Computed values

compound & symmetry & case & measured & theory & remark & result \\
\hline
Cu3AsSe4 & Fmm2, #42 & - & - & PW91 & - & DOS near EF (about ±0.4 eV) 0.380 states/eV per atom \\
Co2FeSi & Fm-3m & Ge substituting for Si, 25% Ge & - & LAK & doubtful & DOS near EF (about ±0.4 eV) 0.161 states/eV per atom; near-EF spin polarization 80.55 % \\
γ-iron orthosilicate & Fd-3m, #227 & - & Fe2SiO4 (fayalite, Pnma): ordered moment = 3.88 μB (for Fe, 10 K, M1 site, canted, neutron diffraction) & GGA-PBE & - & DOS near EF (about ±0.4 eV) 0.428 states/eV per atom; near-EF spin polarization -99.90 %; largest atomic spin magnetic moment 3.583 μB \\
titanium diantimonide & I4/mcm, #140 & neutral Ti monovacancy (VTi), 24 atoms/cell & - & LDA & - & DOS near EF (about ±0.4 eV) 0.526 states/eV per atom \\
ε-AuSn2 & - & Sn-site Sb (SbSn) (site 1 of 2), 1-in-16 replacement & - & vdW-DF-cx & - & DOS near EF (about ±0.4 eV) 0.385 states/eV per atom \\
MoSiC2 & P63mc, #186 & Mo-site Ta (TaMo), x_Ta = 25% & - & r²SCAN & doubtful: the average over energy may be far from the value at the Fermi level itself, and can even change the other way & DOS near EF (about ±0.4 eV) 0.418 states/eV per atom \\
nonacobalt octasulfide & I4/mmm, #139 & Co-site Ni (NiCo) (6-fold site), 1-in-18 replacement & - & r²SCAN & - & DOS near EF (about ±0.4 eV) 0.449 states/eV per atom \\
lautite (CuAsS) & Pnma & - & - & GGA-PBEsol & - & DOS near EF (about ±0.4 eV) 0.106 states/eV per atom \\
tetragonal VIr & - & neutral Ir monovacancy (v(Ir)), +0.75% biaxial strain in the (001) plane, 32-atom supercell & - & optB88-vdW & - & DOS near EF (about ±0.4 eV) 1.080 states/eV per atom \\
WSiC2 & P63mc, #186 & - & - & GGA-PBE & - & DOS near EF (about ±0.4 eV) 0.444 states/eV per atom \\
Cu3Au-type Mg3In & - & neutral B interstitial (B(i)), 32 atoms/cell & - & GGA-PBEsol & - & DOS near EF (about ±0.4 eV) 0.385 states/eV per atom \\
Al3Pb & Pm-3m & - & - & LAK & doubtful & DOS near EF (about ±0.4 eV) 0.463 states/eV per atom \\
Ta3Pb3Se4S2 & P321, #150 & - & - & LDA & doubtful & DOS near EF (about ±0.4 eV) 0.326 states/eV per atom \\
BiPbP12 & P-1, #2 & - & - & rev-vdW-DF2 & - & DOS near EF (about ±0.4 eV) 0.355 states/eV per atom \\
Mo2Co2Ni & I4/mmm, #139 & Co-site Zn (ZnCo), 1-in-10 replacement & - & r²SCAN & - & DOS near EF (about ±0.4 eV) 0.803 states/eV per atom; near-EF spin polarization -32.82 %; total magnetic moment per cell 18.74 μB; largest atomic spin magnetic moment 1.775 μB \\
Mo6CoNiB6 & C2/m, #12 & - & - & AM05 & - & DOS near EF (about ±0.4 eV) 0.408 states/eV per atom \\
Co3S4 & Fd-3m & - & - & RPBE & - & DOS near EF (about ±0.4 eV) 0.669 states/eV per atom \\
titanium monosilicide & Cmmm, #65 & neutral Ti monovacancy (VTi), 32 atoms/cell & - & GGA-PBEsol & - & DOS near EF (about ±0.4 eV) 0.643 states/eV per atom \\
MgBi & P-6m2 & under +1% of biaxial strain in the (0001) plane & - & GGA-PBEsol & - & DOS near EF (about ±0.4 eV) 0.528 states/eV per atom \\
LaPd2In & P63/mmc, #194 & In-site Sn (SnIn), 1-in-8 replacement & - & r²SCAN+rVV10 & - & DOS near EF (about ±0.4 eV) 0.502 states/eV per atom \\
IrCo2NiAl4 & Pmm2 & neutral Co-on-Ni antisite, 32-atom cell & - & r²SCAN & - & DOS near EF (about ±0.4 eV) 0.315 states/eV per atom; near-EF spin polarization 29.21 %; total magnetic moment per cell 5.557 μB; largest atomic spin magnetic moment 0.854 μB \\
C49 titanium disilicide & - & with +1.5% equibiaxial strain applied parallel to (010) & - & LDA & - & DOS near EF (about ±0.4 eV) 0.305 states/eV per atom \\
ZrTiSi4 & Amm2, #38 & neutral Si monovacancy (VSi) (site 4 of 4), 30 atoms/cell & - & PW91 & - & DOS near EF (about ±0.4 eV) 0.298 states/eV per atom \\
HfTiSi4 & Amm2, #38 & - & - & r²SCAN & - & DOS near EF (about ±0.4 eV) 0.249 states/eV per atom \\
CoNiSi4 & R-3m, #166 & - & - & r²SCAN & - & DOS near EF (about ±0.4 eV) 0.162 states/eV per atom \\
SnPtSSe3 & P3m1, #156 & S-site Sb (SbS), 1-in-4 replacement & - & LDA & - & DOS near EF (about ±0.4 eV) 0.243 states/eV per atom \\
Ni7Pt & Fm-3m, #225 & Ni-site Al (AlNi) (next to 12 Ni), 1-in-28 replacement & - & GGA-PBE & - & DOS near EF (about ±0.4 eV) 1.474 states/eV per atom; near-EF spin polarization -59.57 %; total magnetic moment per cell 16.46 μB; largest atomic spin magnetic moment 0.756 μB \\
Ca2Y2CAs2 & P-6m2, #187 & As-site Se (SeAs), x_Se = 12.5% & - & GGA-PBEsol & doubtful & DOS near EF (about ±0.4 eV) 0.255 states/eV per atom \\
NbMoCN & P3m1 & Sb substituting for Mo, 25% Sb & - & GGA-PBE & - & DOS near EF (about ±0.4 eV) 0.451 states/eV per atom \\
TaWS2Se2 & P3m1, #156 & Se-site As (AsSe) (next to 3 W), 1-in-8 replacement & - & PBE+D3(BJ) & doubtful & DOS near EF (about ±0.4 eV) 0.492 states/eV per atom \\
Ta2WPtSi4 & Pm, #6 & - & - & revPBE & - & DOS near EF (about ±0.4 eV) 0.548 states/eV per atom \\
LiPtGa2 & Fm-3m, #225 & Ga-site Sn (SnGa), 1-in-16 replacement & - & GGA-PBE & - & DOS near EF (about ±0.4 eV) 0.232 states/eV per atom \\